Calculated properties

Compound; System; Functional; Remark; Result
amorphous gallium-zinc oxide (2:1 Ga:Zn); "Zn atom (bonded to 3 O and 1 H; to 4 O without the defect; 1.97 Å from the defect) at an O vacancy holding two H (charge 0; as two H on metals; the missing O was bonded to 2 Ga and 1 Zn; nearest metals Ga at 2.0 Å, Zn at 2.0 Å, Ga at 2.3 Å, Ga at 3.2 Å and Ga at 3.2 Å)"; HSE06 on r²SCAN geometries; "such values missed their lab check; a learned potential made the glass"; ⁶⁷Zn NMR quadrupolar coupling parameter C_Q 36.0 MHz
a-InGaZnO (In:Ga:Zn = 5:1:6); Zn atom (bonded to 4 O at 1.94 to 2.05 Å) (the higher in coupling of 2 such), defect-free quenched configuration #6; r²SCAN; "such values missed their lab check; a learned potential made the glass"; "⁶⁷Zn NMR quadrupolar coupling parameter C_Q 20.6 MHz; electric-field-gradient (EFG) asymmetry η 0.12"
amorphous gallium-zinc oxide (1:2 Ga:Zn); "Zn atom (bonded to 4 O; 2.72 Å from the defect) at interstitial H (charge -1; as a hydroxyl; nearest metals Zn at 2.5 Å, Ga at 2.5 Å, Zn at 2.6 Å, Zn at 2.7 Å and Zn at 3.0 Å)"; HSE06 on r²SCAN geometries; "such values missed their lab check; a learned potential made the glass; metals trap two of the electrons, and in HSE06 such forms are almost never as stable as charge +1; includes a lasting rearrangement of the glass"; ⁶⁷Zn NMR quadrupolar coupling parameter C_Q 31.3 MHz
amorphous indium-zinc oxide (1:2 In:Zn); "Zn atom (bonded to 4 O; 2.15 Å from the defect) at an O vacancy (charge +2; the missing O was bonded to 2 In and 2 Zn; nearest metals Zn at 2.2 Å, Zn at 2.7 Å, In at 2.8 Å, In at 3.0 Å and Zn at 3.1 Å)"; r²SCAN; "such values missed their lab check; a learned potential made the glass"; "⁶⁷Zn NMR quadrupolar coupling parameter C_Q 35.0 MHz; electric-field-gradient (EFG) asymmetry η 0.32"
a-InGaZnO (In:Ga:Zn = 1:1:4); "Zn atom (bonded to 4 O and 1 H; to 4 O without the defect; 2.04 Å from the defect) at an O vacancy with one H 4.2 Å away (charge -1; as H on metal; the missing O was bonded to 1 In and 3 Zn; the metals nearest to the vacant site are Ga at 1.5 Å, In at 1.8 Å, Zn at 2.5 Å, Zn at 2.6 Å and Zn at 3.3 Å)"; LAK on r²SCAN geometries; "such values missed their lab check; a learned potential made the glass; metals trap two of the electrons, and in HSE06 such forms are almost never as stable as charge +1"; ⁶⁷Zn NMR quadrupolar coupling parameter C_Q 19.7 MHz
amorphous indium-zinc oxide (1:5 In:Zn); "Zn atom (neighbours O at 1.94, 2.02, 2.03 and 2.15 Å; nearest metal Zn at 2.84 Å; 2.38 Å from the defect) at interstitial H (charge +1; as a hydroxyl; nearest metals Zn at 2.2 Å, Zn at 2.4 Å, Zn at 2.6 Å, Zn at 2.7 Å and In at 2.8 Å)"; HSE06 on r²SCAN geometries; "such values missed their lab check; a learned potential made the glass"; "⁶⁷Zn NMR quadrupolar coupling parameter C_Q 19.1 MHz; electric-field-gradient (EFG) asymmetry η 0.45"
a-InGaZnO (In:Ga:Zn = 2:1:3); Zn atom (bonded to 4 O at 1.93 to 2.10 Å), defect-free quenched configuration #3; r²SCAN; "such values missed their lab check; a learned potential made the glass"; "⁶⁷Zn NMR quadrupolar coupling parameter C_Q 18.2 MHz; electric-field-gradient (EFG) asymmetry η 0.10"
amorphous indium-zinc oxide (1:1 In:Zn); Zn atom (bonded to 4 O at 1.93 to 2.00 Å), defect-free quenched configuration #6; r²SCAN; "such values missed their lab check; a learned potential made the glass"; "⁶⁷Zn NMR quadrupolar coupling parameter C_Q 20.7 MHz; electric-field-gradient (EFG) asymmetry η 0.43"
amorphous indium-zinc oxide (5:1 In:Zn); "Zn atom (with a share of the trapped electrons; neighbours O at 1.94, 1.97 and 2.01 Å; nearest metal In at 2.88 Å; 4.53 Å from the defect) at interstitial H (charge -1; as a hydroxyl; nearest metals Zn at 2.5 Å, In at 2.7 Å, In at 2.9 Å, In at 2.9 Å and In at 3.1 Å)"; HSE06 on r²SCAN geometries; "such values missed their lab check; a learned potential made the glass; it may ionize in a larger cell; metals trap two of the electrons, and in HSE06 such forms are almost never as stable as charge +1; includes a lasting rearrangement of the glass; the sign means little, as η is near 1"; "⁶⁷Zn NMR quadrupolar coupling parameter C_Q -23.3 MHz; electric-field-gradient (EFG) asymmetry η 0.90"
amorphous InGaZnO4 of low density (5.53 g/cm³); "Zn atom (with a share of the trapped electrons; neighbours O at 1.98 and 1.98 Å; H at 1.94 Å; nearest metal Ga at 2.49 Å; 1.23 Å from the defect) at an O vacancy holding one H (charge -1; as H on metal; the missing O was bonded to 1 Ga and 2 Zn; nearest metals Zn at 1.2 Å, Zn at 1.8 Å, Ga at 1.9 Å, Zn at 3.3 Å and Ga at 3.8 Å)"; r²SCAN; "such values missed their lab check; a learned potential made the glass; it may ionize in a larger cell; metals trap two of the electrons, and in HSE06 such forms are almost never as stable as charge +1"; "⁶⁷Zn NMR quadrupolar coupling parameter C_Q 18.4 MHz; electric-field-gradient (EFG) asymmetry η 0.13"
a-InGaZnO (In:Ga:Zn = 1:3:2); "Zn atom (neighbours O at 1.94, 1.95 and 2.05 Å; H at 1.76 Å; nearest metal Zn at 2.62 Å; 1.76 Å from the defect) at an O vacancy holding two H (charge +2; as one H on metal and a hydroxyl; the missing O was bonded to 1 Ga and 3 Zn; nearest metals Zn at 1.8 Å, Zn at 1.9 Å, Ga at 2.2 Å, Zn at 2.9 Å and Ga at 3.3 Å)"; HSE06 on r²SCAN geometries; "such values missed their lab check; a learned potential made the glass; the sign means little, as η is near 1"; "⁶⁷Zn NMR quadrupolar coupling parameter C_Q -17.1 MHz; electric-field-gradient (EFG) asymmetry η 0.88"
amorphous gallium-zinc oxide (1:1 Ga:Zn); "Zn atom (bonded to 5 O; 3.98 Å from the defect) at an O vacancy holding one H (charge +1; as H on metal; the missing O was bonded to 1 Ga and 3 Zn; nearest metals Zn at 1.9 Å, Zn at 1.9 Å, Ga at 2.0 Å, Zn at 2.4 Å and Zn at 3.7 Å)"; r²SCAN; "such values missed their lab check; a learned potential made the glass; the sign means little, as η is near 1"; "⁶⁷Zn NMR quadrupolar coupling parameter C_Q -23.2 MHz; electric-field-gradient (EFG) asymmetry η 0.96"
amorphous indium-zinc oxide (1:3 In:Zn); "Zn atom (bonded to 4 O and 1 H; to 5 O without the defect; 2.13 Å from the defect) at an O vacancy holding two H (charge 0; as two H on metals; the missing O was bonded to 1 In and 3 Zn; nearest metals In at 2.0 Å, Zn at 2.1 Å, Zn at 2.1 Å, Zn at 2.3 Å and In at 3.3 Å)"; HSE06 on r²SCAN geometries; "such values missed their lab check; a learned potential made the glass"; ⁶⁷Zn NMR quadrupolar coupling parameter C_Q -19.9 MHz
amorphous In-Ga-Zn oxide (In:Ga:Zn = 1:1:2); "Zn atom (bonded to 5 O; 2.92 Å from the defect) at interstitial H (charge +1; as a hydroxyl; nearest metals Zn at 2.4 Å, In at 2.6 Å, In at 2.7 Å, Zn at 2.9 Å and Zn at 3.0 Å)"; LAK on r²SCAN geometries; "such values missed their lab check; a learned potential made the glass; the sign means little, as η is near 1"; ⁶⁷Zn NMR quadrupolar coupling parameter C_Q -17.8 MHz
amorphous indium-zinc oxide (2:1 In:Zn); "Zn atom (bonded to 4 O; 3.89 Å from the defect) at an O vacancy with one H 3.3 Å away (charge -1; as H on metal; the missing O was bonded to 3 In and 1 Zn; the metals nearest to the vacant site are In at 1.8 Å, In at 1.9 Å, In at 2.0 Å, In at 3.4 Å and In at 3.5 Å)"; r²SCAN; "such values missed their lab check; a learned potential made the glass; metals trap two of the electrons, and in HSE06 such forms are almost never as stable as charge +1"; "⁶⁷Zn NMR quadrupolar coupling parameter C_Q -20.9 MHz; electric-field-gradient (EFG) asymmetry η 0.46"
amorphous gallium-zinc oxide (1:5 Ga:Zn); "Zn atom (bonded to 4 O; 2.38 Å from the defect) at interstitial H (charge +1; as a hydroxyl; nearest metals Zn at 2.3 Å, Zn at 2.4 Å, Zn at 2.4 Å, Ga at 2.6 Å and Zn at 3.1 Å)"; HSE06 on r²SCAN geometries; "such values missed their lab check; a learned potential made the glass; includes a lasting rearrangement of the glass"; ⁶⁷Zn NMR quadrupolar coupling parameter C_Q 10.3 MHz
a-InGaZnO (In:Ga:Zn = 1:3:6); Zn atom (bonded to 4 O at 1.91 to 2.07 Å), defect-free quenched configuration #6; r²SCAN; "such values missed their lab check; a learned potential made the glass"; "⁶⁷Zn NMR quadrupolar coupling parameter C_Q 30.6 MHz; electric-field-gradient (EFG) asymmetry η 0.47"
a-InGaZnO (In:Ga:Zn = 1:4:1); "Zn atom (bonded to 4 O; 3.35 Å from the defect) at an O vacancy with one H 2.5 Å away (charge +1; as H on metal; the missing O was bonded to 3 Ga; the metals nearest to the vacant site are Ga at 1.8 Å, Ga at 2.2 Å, Ga at 2.3 Å, Zn at 2.8 Å and Ga at 3.1 Å)"; HSE06 on r²SCAN geometries; "such values missed their lab check; a learned potential made the glass"; ⁶⁷Zn NMR quadrupolar coupling parameter C_Q -29.3 MHz
a-InGaZnO (In:Ga:Zn = 1:2:1); "Zn atom (bonded to 4 O; 3.69 Å from the defect) at interstitial H (charge -1; as H on metal; nearest metals Ga at 1.6 Å, Ga at 2.7 Å, Ga at 2.9 Å, Zn at 3.2 Å and Zn at 3.4 Å)"; r²SCAN; "such values missed their lab check; a learned potential made the glass; usually not the lowest form at this charge"; "⁶⁷Zn NMR quadrupolar coupling parameter C_Q 11.9 MHz; electric-field-gradient (EFG) asymmetry η 0.78"
amorphous gallium-zinc oxide (5:1 Ga:Zn); Zn atom (bonded to 5 O at 2.02 to 2.16 Å), defect-free quenched configuration #8; HSE06 on r²SCAN geometries; "such values missed their lab check; a learned potential made the glass"; ⁶⁷Zn NMR quadrupolar coupling parameter C_Q 11.5 MHz
a-InGaZnO (In:Ga:Zn = 10:1:1); "Zn atom (bonded to 4 O; to 5 O without the defect; 2.91 Å from the defect) at interstitial H (charge -1; as H on metal; nearest metals In at 1.9 Å, In at 2.2 Å, Ga at 2.9 Å, Zn at 2.9 Å and In at 3.1 Å)"; r²SCAN; "such values missed their lab check; a learned potential made the glass; usually not the lowest form at this charge"; "⁶⁷Zn NMR quadrupolar coupling parameter C_Q 34.3 MHz; electric-field-gradient (EFG) asymmetry η 0.37"
a-InGaZnO (In:Ga:Zn = 2:3:1); "Zn atom (bonded to 4 O; 2.67 Å from the defect) at interstitial H (charge +1; as a hydroxyl; nearest metals Ga at 2.5 Å, In at 2.6 Å, Zn at 2.7 Å, In at 2.8 Å and Ga at 2.8 Å)"; LAK on r²SCAN geometries; "such values missed their lab check; a learned potential made the glass"; ⁶⁷Zn NMR quadrupolar coupling parameter C_Q 46.2 MHz
amorphous In-Ga-Zn oxide (In:Ga:Zn = 3:1:2); "Zn atom (bonded to 4 O; 3.31 Å from the defect) at an O vacancy with one H 4.4 Å away (charge -1; as H on metal; the missing O was bonded to 3 In; the metals nearest to the vacant site are In at 1.5 Å, In at 2.2 Å, Ga at 2.5 Å, In at 2.7 Å and In at 3.5 Å)"; HSE06 on r²SCAN geometries; "such values missed their lab check; a learned potential made the glass; it may ionize in a larger cell; metals trap two of the electrons, and in HSE06 such forms are almost never as stable as charge +1; includes a lasting rearrangement of the glass"; ⁶⁷Zn NMR quadrupolar coupling parameter C_Q -29.3 MHz
amorphous In-Ga-Zn oxide (In:Ga:Zn = 3:1:1); "Zn atom (bonded to 4 O; 3.32 Å from the defect) at an O vacancy (charge +2; the missing O was bonded to 2 In and 1 Ga; nearest metals Ga at 2.1 Å, In at 2.2 Å, In at 2.3 Å, In at 3.2 Å and Zn at 3.3 Å)"; r²SCAN; "such values missed their lab check; a learned potential made the glass; includes a lasting rearrangement of the glass"; "⁶⁷Zn NMR quadrupolar coupling parameter C_Q 27.5 MHz; electric-field-gradient (EFG) asymmetry η 0.30"
a-InGaZnO (In:Ga:Zn = 3:2:1); "Zn atom (bonded to 5 O; 3.97 Å from the defect) at interstitial H (charge +1; as a hydroxyl; nearest metals Ga at 2.4 Å, Zn at 2.7 Å, In at 2.7 Å, Ga at 2.8 Å and In at 3.2 Å)"; r²SCAN; "such values missed their lab check; a learned potential made the glass"; "⁶⁷Zn NMR quadrupolar coupling parameter C_Q -14.4 MHz; electric-field-gradient (EFG) asymmetry η 0.71"